{"formula": "cluster of 5 Ru atoms on the bare (0001) surface of α-Al2O3", "case": "most stable structure that is 3D or stands on the surface", "xc": "r2SCAN+rVV10", "shortest Ru-Ru distance within the cluster [Å]": 2.27, "shortest distance to a surface O atom [Å]": 2.09, "net Bader charge on the cluster [e]": -0.13, "net Hirshfeld spin moment on the cluster [μB]": 0.1, "adhesion energy against the free cluster frozen in this shape (positive if bound) [eV]": 5.60}
{"formula": "5-atom Ru cluster on α-cristobalite SiO2(101) with 4.9 F per 100 Å²", "case": "most stable structure that is 3D or stands on the surface", "xc": "r2SCAN+rVV10", "remark": "the program warned about an electronic state", "shortest Ru-Ru distance within the cluster [Å]": 2.24, "shortest distance to a surface O atom [Å]": 2.13, "net Bader charge on the cluster [e]": 0.39, "net Hirshfeld spin moment on the cluster [μB]": 0.1, "adhesion energy against the free cluster frozen in this shape (positive if bound) [eV]": 2.12}
{"formula": "Ru cluster with 6 atoms on Mo(110)", "case": "most stable structure that is 3D or stands on the surface", "xc": "r2SCAN+rVV10", "shortest Ru-Ru distance within the cluster [Å]": 2.47, "shortest distance to a surface Mo atom [Å]": 2.35, "net Bader charge on the cluster [e]": -2.10, "net Hirshfeld spin moment on the cluster [μB]": 2.1, "adhesion energy against the free cluster frozen in this shape (positive if bound) [eV]": 20.51}
{"formula": "4-atom Ru cluster on the bare GaN(10-10) surface", "case": "most stable structure that is 3D or stands on the surface", "xc": "r2SCAN+rVV10", "shortest Ru-Ru distance within the cluster [Å]": 2.24, "shortest distance to a surface N atom [Å]": 2.16, "net Bader charge on the cluster [e]": 0.47, "net Hirshfeld spin moment on the cluster [μB]": 6.1, "adhesion energy against the free cluster frozen in this shape (positive if bound) [eV]": 7.29}
{"formula": "a 4-atom Ru cluster on bare AlN(10-10)", "case": "lowest flat-lying form", "xc": "r2SCAN+rVV10", "shortest Ru-Ru distance within the cluster [Å]": 2.26, "shortest distance to a surface N atom [Å]": 1.99, "net Bader charge on the cluster [e]": -0.38, "net Hirshfeld spin moment on the cluster [μB]": 0.1, "adhesion energy against the free cluster frozen in this shape (positive if bound) [eV]": 7.17}
{"formula": "a 4-atom Ru cluster on Cu(100)", "case": "lowest flat-lying form", "xc": "r2SCAN+rVV10", "shortest Ru-Ru distance within the cluster [Å]": 2.36, "shortest distance to a surface Cu atom [Å]": 2.56, "net Bader charge on the cluster [e]": -0.17, "net Hirshfeld spin moment on the cluster [μB]": 5.6, "adhesion energy against the free cluster frozen in this shape (positive if bound) [eV]": 10.28}
{"formula": "4-atom Ru cluster on the bare TaC(100) surface", "case": "most stable structure that is 3D or stands on the surface", "xc": "r2SCAN+rVV10", "shortest Ru-Ru distance within the cluster [Å]": 2.42, "shortest distance to a surface C atom [Å]": 1.92, "net Bader charge on the cluster [e]": -0.79, "net Hirshfeld spin moment on the cluster [μB]": 3.8, "adhesion energy against the free cluster frozen in this shape (positive if bound) [eV]": 11.36}
{"formula": "Ru_3 adsorbed on O-for-N substituted TiN(111) (the next N layer fully replaced by O)", "case": "most stable flat-lying geometry", "xc": "r2SCAN+rVV10", "remark": "its magnetic state differs between methods; an idealized termination", "shortest Ru-Ru distance within the cluster [Å]": 2.39, "shortest distance to a surface O atom [Å]": 2.11, "net Bader charge on the cluster [e]": 1.13, "net Hirshfeld spin moment on the cluster [μB]": 8.1, "adhesion energy against the free cluster frozen in this shape (positive if bound) [eV]": 3.23}
{"formula": "a 6-atom Ru cluster on Co(0001)", "case": "lowest flat-lying form", "xc": "RPBE", "remark": "its magnetic state differs between methods", "shortest Ru-Ru distance within the cluster [Å]": 2.33, "shortest distance to a surface Co atom [Å]": 2.41, "net Bader charge on the cluster [e]": -0.57, "net Hirshfeld spin moment on the cluster [μB]": 2.4, "adhesion energy against the free cluster frozen in this shape (positive if bound) [eV]": 12.57}